Computed values

Crystal  Space group  Theory  E_form [eV/atom]
Ba2AlTaO6  Fm-3m  PBE  -3.0
ordered Hf₀.₈Zr₀.₂Se₂  P3̄m1  PBE+D3(BJ)  -1.3